Simulation summary

1. tantalum tungsten sulfide Ta2WS6 (C2/m): r²SCAN+D3(BJ) density 7.187 g/cm³, mean distance to the nearest neighbour 2.410 Å, lattice constant a 13.00 Å, lattice constant b 3.352 Å, lattice constant c 8.356 Å, β of the conventional cell 110.5 °
2. barium vanadium tin fluoride BaVSnF6 (P1): HISS calculated widest gap near the Fermi level 3.453 eV, calculated gap between filled and empty levels 3.453 eV, largest spin moment on one atom 2.376 μB
3. rhombohedral BiFeO3 (R3c), Te substituting for Bi, 1 in 6: MS0 (remark: doubtful) net spin moment of the cell 0.315 μB, largest spin moment on one atom 3.986 μB
4. thorium selenide ThSe, (110) film, thickness ~10 Å, Hf replacing the outermost Th atoms: v2-sregTM calculated band gap 0.00 eV
5. yttrium ruthenium cobalt silicide Y2Ru3CoSi4 (P-4m2): r²SCAN lattice constant a 4.081 Å, lattice constant c 9.644 Å
6. intermetallic TiMoAl2 (Imm2): HSE (remark: doubtful: it includes the strain energy of another functional's geometry) formation energy -0.30 eV/atom
7. TaW3Mo4 (Immm), (010) surface, 4.5 Å film: HSE (remark: doubtful: it includes the strain energy of another functional's geometry) surface energy 3.27 J/m2
8. CsCl-type LuCd (Pm-3m), (110) surface, 12.8 Å film: GGA-PBEsol work function 3.90 eV
9. intermetallic Ti3Ir2Pd (P4/mmm): r²SCAN formation energy -0.81 eV/atom
10. (10-10)-oriented intermetallic EuCdSn surface (P63mc), 16.9 Å thick film: HISS (remark: doubtful: it includes the strain energy of another functional's geometry) surface energy 1.14 J/m2
11. lanthanum nickel oxide La2Ni2O5 (C2/c), N substitutional on O (4-fold site), on 1 of 20 sublattice sites: PBEsol+DMFT (remark: doubtful: the cells may be in different spin or electronic states, so their differences needn't come from the stated change) largest lasting moment of a d shell in the paramagnet 1.749 μB, largest instantaneous moment of a d shell 1.834 μB
12. intermetallic Nb2V3Fe (P63/mmc): GGA-PBEsol lowest optical phonon at the zone centre (negative if imaginary) 116.2 cm⁻¹
13. hexagonal BaTiO3 (P63/mmc), Bi substitutional on Ti (site 1 of 2), on 1 of 6 sublattice sites: BEEF-vdW net spin moment of the cell 0.961 μB, largest spin moment on one atom 0.167 μB
14. RbAu2AsS4 (I222), (001) surface, 8.6 Å film: HSE ionization potential 6.30 eV
15. La4Ge2As (I-42d), Si substitutional on As, on 1 of 4 sublattice sites: SevenNet-l3i5 (machine-learned potential) substitution energy 1.78 eV
16. intermetallic Sr3Bi2 (P-3m1): LDA volume 37.6 Å³/atom
17. gillardite (H6Cu3NiO6Cl2), neutral Ar at an interstitial site, 36-atom supercell, referenced to the pure elements: GGA-PBEsol (remark: doubtful: the cells may be in different spin or electronic states, so their differences needn't come from the stated change) formation energy 2.70 eV
18. 1T-TaS2, Zn substitutional on Ta, 25% Zn-doped: TASK density of states within about 0.4 eV of the Fermi level 0.254 states/eV per atom
19. intermetallic Y3NiIn2Ga3 (P31m), Zn substitutional on Ga, on 1 of 9 sublattice sites: r²SCAN+SOC (remark: doubtful: it includes the strain energy of another functional's geometry) substitution energy 0.27 eV
20. iron tin germanide Fe3SnGe (R-3m): GGA-PBEsol volume 14.4 Å³/atom
21. LaAlWO6 (P312), Ti substituting for La, 1 in 6: BLYP net spin moment of the cell 1 μB, largest spin moment on one atom 0.626 μB
22. AgFeAsO4 (I-4): HSE calculated band gap 1.66 eV
23. Hf2ZrSeTe5 (P3m1): r²SCAN+D3(BJ)-ATM density of states within about 0.4 eV of the Fermi level 0.208 states/eV per atom
24. (100)-oriented Hg4ZnSe2Te3 surface (Imm2), 6.6 Å thick film: GGA-PBEsol electron affinity 4.32 eV